DFT results

Bi₂MgTe₄ (R-3m), hole-type charge carriers by HSE06 + SOC → maximum power factor divided by relaxation time at 600 K 36 ×10¹⁰ W/(m K² s), maximum power factor divided by relaxation time at 900 K 59 ×10¹⁰ W/(m K² s)